First-principles data

According to PW91, a (010)-oriented orthorhombic PtSi surface (Pnma) (slab thickness = 5.5 Å) (remark: doubtful: it includes the strain energy of another functional's geometry) has a surface energy γ of 1.47 J/m².